At the HSE06 on r2SCAN+rVV10 geometries level, polar orthorhombic (Pca21) HfO2 with Ca on 3.12% of the cation sites and W on 3.12% of the cation sites (stress-free, one quasi-random Hf30CaWO64 cell, uniform polarization reversal with oxygen crossing the cation planes, through Pbcm) (remark: not checked against measurements) shows a switching barrier of 191.7 meV per formula unit.
According to r2SCAN+rVV10, wurtzite Al0.75Sc0.25N with Be on 2.08% of the cation sites and O on 2.08% of the anion sites (stress-free, one quasi-random Al35Sc12BeN47O cell, lowest unconstrained path found for polarization reversal in 48 formula units) (remark: not checked against measurements) has a switching barrier of 66.9 meV per formula unit.
At the HSE06 on r2SCAN+rVV10 geometries level, Pca2₁ ZrO$_{2}$ with 6.25% Al on cation sites and 3.12% H on anion sites (0 GPa, one Zr$_{30}$Al$_{2}$O$_{62}$H$_{2}$ quasirandom supercell, spatially uniform +P to −P switching, cross-plane oxygen motion through Pbcm) (remark: not checked against measurements) shows a switching barrier of 167.0 meV per formula unit.
At the HSE06 on r2SCAN+rVV10 geometries level, Na/Al co-substituted wurtzite ZnO with cation-site fractions of 4.17% Na and 4.17% Al (0 GPa, one Zn$_{44}$Na$_{2}$Al$_{2}$O$_{48}$ quasirandom supercell, lowest of the unconstrained ferroelectric switching paths found, 48 formula units) (remark: not checked against measurements) shows a switching barrier of 47.5 meV per formula unit.
At the HSE06 on r2SCAN+rVV10 geometries level, wurtzite-structure AlN with 6.25% cation-site occupancy by silicon and 2.08% charge-compensating metal-site vacancies ((0001) film under -1% biaxial strain, one quasirandom Al$_{44}$Si$_{3}$N$_{48}$ supercell, lowest of the unconstrained polarization-reversal paths found, 48 f.u. reversed) (remark: not checked against measurements) shows a switching barrier of 70.3 meV per formula unit.
According to GGA-PBEsol, wurtzite GaN with Ca on 16.7% of the cation sites and Zr on 16.7% of the cation sites ((0001) film at +2% biaxial strain, one quasi-random Ga32Ca8Zr8N48 cell, uniform polarization reversal through the layered hexagonal structure) (remark: not checked against measurements) has a switching barrier of 224.3 meV per formula unit, an energy of the reversed state relative to the start, with the dopants left in place of -2.6 meV per formula unit and a spontaneous polarization (half the charge switched along c) of 102.8 μC/cm².
At the r2SCAN+rVV10 level, Pca2₁ ZrO$_{2}$ with 12.5% Sc on cation sites, compensated by vacancies on 3.12% of O sites ((001) film under +2% biaxial strain, one quasirandom Zr$_{28}$Sc$_{4}$O$_{62}$ supercell, lowest of the unconstrained polarization-reversal paths found, 32 f.u. reversed) (remark: not checked against measurements; the polar phase is strongly distorted; its saddle is one of uniform reversal) shows a switching barrier of 13.5 meV per formula unit.
At the r2SCAN+rVV10 level, wurtzite GaN with Lu on 33.3% of the cation sites ((0001) film at -1% biaxial strain, one quasi-random Ga32Lu16N48 cell, lowest unconstrained path found for polarization reversal in 48 formula units) (remark: not checked against measurements) shows a switching barrier of 79.4 meV per formula unit.